We ran r2SCAN+rVV10 on HfBeCs2S4 (Fddd, No. 70) and found that its mean Cs Bader volume is 39.6 Å3, its mean Be Bader volume is 2.1 Å3, its mean Hf Bader volume is 14.4 Å3 and its mean S Bader volume is 37.1 Å3. We ran r2SCAN on Mg6Al7 (R-3m) and found that its mean Mg Bader volume is 8.9 Å3 and its mean Al Bader volume is 27.3 Å3. We ran r2SCAN on La3WO9B (P63, No. 173) and found that its mean La Bader volume is 18.0 Å3, its mean W Bader volume is 9.2 Å3, its mean B Bader volume is 1.5 Å3 and its mean O Bader volume is 13.9 Å3. When Tl3SeI (P63/mmc, No. 194) is calculated with r2SCAN+rVV10, the mean Tl Bader volume is 32.7 Å3, the mean Se Bader volume is 30.5 Å3 and the mean I Bader volume is 52.0 Å3. When Sn2Pd2Sr (P21/m, No. 11) is calculated with r2SCAN, the mean Sr Bader volume is 19.6 Å3, the mean Pd Bader volume is 24.1 Å3 and the mean Sn Bader volume is 24.3 Å3. When MnSb4SeS6 (C2/m, No. 12) is calculated with r2SCAN+rVV10, the mean Mn Bader volume is 12.0 Å3, the mean Sb Bader volume is 21.5 Å3, the mean Se Bader volume is 30.0 Å3 and the mean S Bader volume is 27.0 Å3. We ran r2SCAN on PdCa2Ge2 (C2/m, No. 12) and found that its mean Ca Bader volume is 14.3 Å3, its mean Pd Bader volume is 24.5 Å3 and its mean Ge Bader volume is 27.9 Å3. When ZnBaB2O5 (C2, No. 5) is calculated with r2SCAN, the mean Ba Bader volume is 23.8 Å3, the mean Zn Bader volume is 11.6 Å3, the mean B Bader volume is 1.7 Å3 and the mean O Bader volume is 15.9 Å3.